Calculations on Li6NI2Br (I4/m) with r2SCAN yield an EFG V_zz (N) of -0.35 ×10²¹ V/m², a nitrogen electric field gradient (EFG) asymmetry parameter of 0.00, an absolute value of the nuclear quadrupole coupling constant of nitrogen of 0.172 MHz, a maximum nitrogen nuclear quadrupole resonance (NQR) frequency of 0.129 MHz, an EFG V_zz (I) of 4.45 ×10²¹ V/m² and an iodine electric field gradient (EFG) asymmetry parameter of 0.00.
Calculations on sodium palladium fluoride (NaPdF₆) (R3̄) with r2SCAN yield a magnetization of 0.11 T and a spin polarization ratio at the Fermi level of -100 %.
With r2SCAN, we obtain for Y₄SiSe₂S (P2/m) a mean Bader atomic volume of yttrium of 15.9 Å³, a mean Bader atomic volume of silicon of 33.0 Å³, a mean Bader atomic volume of selenium of 32.2 Å³ and a mean Bader atomic volume of sulfur of 28.4 Å³.
With r2SCAN, we obtain for Ti5Ge3 (P63/mcm) a worst-axis resistivity scaling figure of merit ρ_0 × λ of 29.0 ×10⁻¹⁶ Ω m².
With r2SCAN+U, we obtain for manganese protactinium titanium oxide (MnPaTiO₆) (C2/c) an average Mn Bader charge of 1.87 e, an average Pa Bader charge of 2.95 e, an average Ti Bader charge of 2.34 e and an average O Bader charge of -1.19 e.
With r2SCAN, we obtain for lanthanum iridium phosphide (La₅Ir₁₉P₁₂) (P6̄2m) a DOS at the Fermi level of 0.40 per eV per atom.
Calculations on MgPd₃Al₃ intermetallic (R3̄m) with r2SCAN yield a wavelength of the dip in reflectivity of 470 nm and a reflectivity at the dip wavelength of 35 %.
Calculations on C₂H₈AuBrN₄S₂ (C2/c) with r2SCAN+rVV10 yield a formation enthalpy of -0.29 eV/atom.
With HSE06, we obtain for potassium thallium indium bromide (KTlIn₂Br₄) (P2/m) a calculated lowest direct bandgap of 2.31 eV, a calculated SOC-corrected band gap of 2.14 eV and a calculated SOC-corrected minimum direct gap of 2.14 eV.
With r2SCAN+rVV10, we obtain for rubidium thallium calcium chloride (Rb₃Tl₃CaCl₈) (R3̄m) a calculated lowest direct bandgap of 4.39 eV and a calculated SOC-corrected band gap of 3.98 eV.
With r2SCAN+U, we obtain for CoO(SO₄) (C2/c) an EFG V_zz (Co) of 9.41 ×10²¹ V/m², a cobalt electric field gradient (EFG) asymmetry parameter of 0.25, an absolute value of the nuclear quadrupole coupling constant of cobalt of 95.6 MHz, a maximum cobalt nuclear quadrupole resonance (NQR) frequency of 20.4 MHz, an EFG V_zz (S) of 2.45 ×10²¹ V/m² and a sulfur electric field gradient (EFG) asymmetry parameter of 0.69.
With r2SCAN, we obtain for Zn(NO₃)₂ (R3̄) an average Zn Bader charge of 1.47 e, an average N Bader charge of 0.93 e and an average O Bader charge of -0.55 e.